DFT results

COOH adsorbed on the (010) surface of ScSi with mixed Sc/Si termination (lattice parameters c < a < b) | r²SCAN+rVV10//rev-vdW-DF2 (remark: the same calculation in rev-vdW-DF2 missed its lab check; the program warned about an electronic state) | E_f [H2O(g)/CH4(g)/H2(g) reference]: 0.81 eV
amorphous mixed oxide of indium, gallium and zinc in the atomic proportions 1:1:2, O atom (bonded to 1 In and 3 Zn at 1.97 to 2.11 Å), no defects, quench #3 | LAK on r²SCAN geometries (remark: such values missed their lab check; a learned potential made the glass) | electric quadrupole coupling constant C_Q of the O-17 nucleus: 2.98 MHz
amorphous Ga-Zn oxide (Ga:Zn = 1:2), Zn atom (bonded to 4 O at 1.92 to 2.06 Å), defect-free, quenched sample 2 | LAK on r²SCAN geometries (remark: such values missed their lab check; a learned potential made the glass; the sign means little, as η is near 1) | QCC C_Q for Zn-67: 22.5 MHz
alpha-Al2O3, P_O center, M_tot = 0 μ_B at q = +5, M_tot = 1 μ_B at q = +4 | HISS (remark: it has rearranged away from the named sites; an unsure charge correction; such values missed their lab check) | emission linewidth at 0 K for electron capture by the +5 charge state: 0.72 eV | emission bandwidth at 0 K for hole capture by a center of charge +4: 0.77 eV
gas-phase reaction Nb(OEt)5 → Nb(OEt)4 + OEt | ωB97M-V//PBE0-D3(BJ) (remark: not checked against measurements) | enthalpy of bond dissociation at 298 K: 368.9 kJ/mol | G(products) − G(reactants) at 298 K and 1 bar: 304 kJ/mol | G(products) − G(reactants) at 500 K and 1 bar: 260 kJ/mol | G(products) − G(reactants) at 700 K and 1 bar: 216 kJ/mol
polar orthorhombic (Pca21) ZrO2 with 6.25% Si on the cation sites, the dopants filling adjacent cation planes in turn, normal to the b axis, zero stress, Zr30Si2O64 supercell, single domain, axis 1 ∥ long axis, axis 3 ∥ P (fluorite reference) | DFT (PBEsol) (remark: not checked against measurements) | elastic stiffness C11: 309 GPa | elastic stiffness C22: 359 GPa | elastic stiffness C33: 354 GPa | elastic stiffness C23: 130 GPa | elastic stiffness C13: 103 GPa | elastic stiffness C12: 132 GPa
MoOF4 on Mo(111) | detailed balance with unit sticking on optB88-vdW//rev-vdW-DF2 (remark: the same calculation in rev-vdW-DF2 missed its lab check on binding energies; some starts fell apart, so it may be short-lived) | log10 of the desorption rate constant in s⁻¹ at 200 °C: -31.9 | log10 of the desorption rate constant in s⁻¹ at 300 °C: -23.2 | log10 of the desorption rate constant in s⁻¹ at 400 °C: -17.2
solid Ga2(C11H19N2)(OMe)(Me)4 (C11H19N2 has SMILES CC(C)(C)c1cc(C(C)(C)C)[n-]n1), crystal of discrete molecules packed in P21/c, 4 f.u. in the primitive cell | r²SCAN-D4//rev-vdW-DF2 (remark: the same calculation in rev-vdW-DF2 missed its lab check on differences between like compounds) | static-lattice sublimation energy: 118.5 kJ/mol | sublimation enthalpy at 298 K from the static energy with a −2RT correction: 113.5 kJ/mol | van der Waals (D4) contribution to the static-lattice sublimation energy: 84.7 kJ/mol
non-defect Hf-O bond near the interface of a-InGa3Zn2O8 covered by a-HfO2, 3.0 Å into the amorphous HfO2 from interface 1, total charge 0, reaction: among the atoms of Hf-O + HF, a step that breaks O-Hf, O-H, O-Hf, O-Hf, Hf-O, Hf-O and Hf-F and forms Zn-O, O-Hf, O-Hf, O-Hf, O-Hf, O-Hf, O-H, Hf-F, Hf-O, Hf-F and Hf-O | RPBE + transition-state theory with a kT/h prefactor (remark: one path at one site in one model; a more direct path may be much lower; may include a change elsewhere in the stack; more than one step, with one saddle converged; not checked against measurements) | log10 kf (kf in s⁻¹, ZPE-corrected) at 125 °C: -3.0 | log10 kf (kf in s⁻¹, ZPE-corrected) at 400 °C: 3.8 | log10(k_rev/s⁻¹) with zero-point energy correction at 125 °C: -2.3 | log10(k_rev/s⁻¹) with zero-point energy correction at 400 °C: 4.2
SiBrN(CH3)2 adsorbed on Si-terminated TaSi2(10-12) | rev-vdW-DF2 | total net Bader charge summed over the adsorbate atoms: -0.68 e | adsorption-induced work function change at a coverage of one adsorbate per 1.53 nm²: -0.39 eV | highest-frequency harmonic mode of the adsorbate: 3036 cm-1
third intermediate in the aqueous cleavage of the In-As bond of In(OH)2(H2O)-AsH2 (a cluster model of InAs) by H2SO4, 3 further explicit waters, etchant at 1 mol/L, its parts already together, a path on which the metal first binds the new group; at this point: with the bond whole and a new group other than water on the metal | B3LYP-D4/C-PCM | In–As distance to the leaving group: 2.658 Å
Si-Si bond cleavage in Si(OH)3-SiH3 (a cluster model of silicon) by OH⁻ in aqueous solution, no further explicit waters, etchant at 1 mol/L, associative path | ωB97M-V/C-PCM//B3LYP-D4 (remark: this method missed its lab check; with so few waters the separated reactants lie too high, so the etchant seems too reactive) | Gibbs free energy of association of the separated reactants into the reactant complex at 25 °C: -76.5 kJ/mol | free energy of the Si–O bond-forming transition state TS1 relative to the isolated reactants at 25 °C: -26.7 kJ/mol | ΔG for forming the first intermediate, an adduct, from the separate reactants at 25 °C: -63.3 kJ/mol | ΔG(separated reactants → Int2) at 25 °C, with the bond cleaved and a new substituent on the central atom: -112.9 kJ/mol | free energy of the H-transfer transition state TS3 relative to the isolated reactants at 25 °C: -99.0 kJ/mol | Gibbs free energy of the product complex relative to the separated reactants at 25 °C: -162.6 kJ/mol